Calculated properties

Ba2O6ScZr (Fm-3m, #225), zirconium-site molybdenum, 1 of 4 replaced by PBEsol => spin polarisation near the Fermi level -8.35 %, net spin moment of the cell 0.794 μB, largest spin moment on one atom 0.061 μB